DFT results

With HSE06, we obtain for Fe on La's site in hexagonal La2O3 in P-3m1 (net spin 6 μB at charge +1 and 5 μB at charge 0) a mass-weighted displacement ΔQ between the charge states (+1/0) of 3.60 amu^½ Å and a largest displacement of an atom between the charge states (+1/0) of 0.24 Å.